First-principles data

Q: What does r²SCAN give for Al$_{7}$GaLa$_{2}$ in P-4m2?
A: The interband ε2 (0.5 eV) is 60, the interband ε2 (0.75 eV) is 57, the interband ε2 (1 eV) is 55, the interband ε2 (1.25 eV) is 38, the interband ε2 (1.5 eV) is 30 and the interband ε2 (2 eV) is 26.

Q: What does r²SCAN+rVV10 give for Pr$_{3}$Sb$_{5}$Ti in P6$_{3}$/mcm?
A: The interband ε2 (0.5 eV) is 26, the interband ε2 (0.75 eV) is 29, the interband ε2 (1 eV) is 20, the interband ε2 (1.25 eV) is 18, the interband ε2 (1.5 eV) is 23 and the interband ε2 (2 eV) is 22.

Task: estimate the r²SCAN result for NdNi2Ge2 in I4/mmm.
Answer: interband ε2 (3 eV) 9.5 and interband ε2 (5 eV) 10

Task: estimate the r²SCAN result for Ba$_{4}$InPd$_{3}$ in Pmm2.
Answer: interband ε2 (3 eV) 10 and interband ε2 (5 eV) 3.2

Q: What does r²SCAN give for Al$_{3}$PtSc$_{3}$Sn$_{2}$ in P-62m?
A: The interband ε2 (0.5 eV) is 19, the interband ε2 (0.75 eV) is 11, the interband ε2 (1 eV) is 14, the interband ε2 (1.25 eV) is 20, the interband ε2 (1.5 eV) is 20 and the interband ε2 (2 eV) is 22.

Task: estimate the r²SCAN result for Cu$_{3}$Ga in Pm-3m.
Answer: interband ε2 (3 eV) 6.3 and interband ε2 (5 eV) 6.7

Task: estimate the r²SCAN+rVV10 result for BiPd$_{5}$Se$_{2}$ in I4/mmm.
Answer: interband ε2 (0.5 eV) 32, interband ε2 (0.75 eV) 20, interband ε2 (1 eV) 14, interband ε2 (1.25 eV) 13, interband ε2 (1.5 eV) 18 and interband ε2 (2 eV) 23

Task: estimate the r²SCAN result for Au$_{6}$SiSr$_{2}$Zn in R-3m.
Answer: interband ε2 (0.5 eV) 57, interband ε2 (0.75 eV) 33, interband ε2 (1 eV) 30, interband ε2 (1.25 eV) 26, interband ε2 (1.5 eV) 17 and interband ε2 (2 eV) 14

Task: estimate the r²SCAN result for Nb$_{2}$RuZr$_{2}$ in I4/mmm.
Answer: interband ε2 (3 eV) 19 and interband ε2 (5 eV) 14

Task: estimate the r²SCAN result for Y2Cu3GaAl4 in P-4m2.
Answer: interband ε2 (0.5 eV) 58, interband ε2 (0.75 eV) 30, interband ε2 (1 eV) 19, interband ε2 (1.25 eV) 16, interband ε2 (1.5 eV) 17 and interband ε2 (2 eV) 14

Q: What does r²SCAN give for CuGaO2 in I-42d?
A: The interband ε2 (0.5 eV) is 10, the interband ε2 (0.75 eV) is 8.4, the interband ε2 (1 eV) is 4.1, the interband ε2 (1.25 eV) is 3.1, the interband ε2 (1.5 eV) is 2.3 and the interband ε2 (2 eV) is 1.5.

Q: What does r²SCAN give for Ni$_{2}$Rh in Immm?
A: The interband ε2 (3 eV) is 13 and the interband ε2 (5 eV) is 4.7.

Q: What does r²SCAN give for GaNiPtTi in I-4m2?
A: The interband ε2 (3 eV) is 20 and the interband ε2 (5 eV) is 10.

Task: estimate the r²SCAN+rVV10 result for FeMnY$_{2}$ in R3m.
Answer: interband ε2 (3 eV) 10 and interband ε2 (5 eV) 6.1

Q: What does r²SCAN give for Li3Pd in Fm-3m?
A: The interband ε2 (3 eV) is 6.2 and the interband ε2 (5 eV) is 1.7.

Task: estimate the r²SCAN result for BaNi6P2 in P4/mmm.
Answer: interband ε2 (0.5 eV) 60, interband ε2 (0.75 eV) 51, interband ε2 (1 eV) 45, interband ε2 (1.25 eV) 29, interband ε2 (1.5 eV) 19 and interband ε2 (2 eV) 15